DFT results

CaAlAsO (space group No. 186), for T = 600 K / DFT (r2SCAN) / cubic forces at classical thermal displacements percent of harmonic 25 / four phonon percent of heat carrying phonons scattering 14 / tunnelling percent of conductivity 4
SrBe₂N₂ (space group No. 140), for T = 300 K / DFT (r2SCAN) / cubic forces at classical thermal displacements percent of harmonic 14 / four phonon percent of heat carrying phonons scattering 8 / tunnelling percent of conductivity 2
monoclinic Sm₂MoO₆, for T = 300 K / DFT (r2SCAN) / cubic forces at classical thermal displacements percent of harmonic 14 / four phonon percent of heat carrying phonons scattering 5 / tunnelling percent of conductivity 19
CaPdPt₂O₆ (space group No. 65), for T = 300 K / DFT (r2SCAN) / cubic forces at classical thermal displacements percent of harmonic 13 / four phonon percent of heat carrying phonons scattering 5 / tunnelling percent of conductivity 0.00
BaMg₂Bi₂ (space group No. 164), for T = 600 K / r2SCAN+rVV10 / cubic forces at classical thermal displacements percent of harmonic 30 / four phonon percent of heat carrying phonons scattering 28 / tunnelling percent of conductivity 2
double perovskite Ca₂ScTaO₆, for T = 300 K / DFT (r2SCAN) / cubic forces at classical thermal displacements percent of harmonic 15 / four phonon percent of heat carrying phonons scattering 9 / tunnelling percent of conductivity 11
MgTiIrGa (space group No. 216), for T = 300 K / DFT (r2SCAN) / cubic forces at classical thermal displacements percent of harmonic 13 / four phonon percent of heat carrying phonons scattering 5 / tunnelling percent of conductivity 3
Bi₂NiO₆ (space group No. 58), for T = 600 K / r2SCAN+U / cubic forces at classical thermal displacements percent of harmonic 22 / four phonon percent of heat carrying phonons scattering 8 / tunnelling percent of conductivity 4
RbMn₂Cl₅ (space group No. 63), for T = 300 K / r2SCAN+U+rVV10 / cubic forces at classical thermal displacements percent of harmonic 24 / four phonon percent of heat carrying phonons scattering 14 / tunnelling percent of conductivity 27
La₃YS₆ (space group No. 148), for T = 300 K / r2SCAN+rVV10 / cubic forces at classical thermal displacements percent of harmonic 18 / four phonon percent of heat carrying phonons scattering 5 / tunnelling percent of conductivity 6
SrAlIO6 (space group P-31c), at 300 K / DFT (r2SCAN) / cubic forces at classical thermal displacements percent of harmonic 12 / four phonon percent of heat carrying phonons scattering 4 / tunnelling percent of conductivity 3
SbF5 (space group C2/c), at 300 K / r2SCAN+rVV10 / cubic forces at classical thermal displacements percent of harmonic 16 / four phonon percent of heat carrying phonons scattering 28 / tunnelling percent of conductivity 16